crystal, system, method, remark, shortest distance from Ba to its first shell of neighbours [Å], longest distance from Ba to its first shell of neighbours [Å]
rhombohedral barium bismuth oxide, (11-20) in-plane biaxial strain of +0.75%, r2SCAN meta-GGA, doubtful: two programs disagree under PBEsol, 2.710, 2.824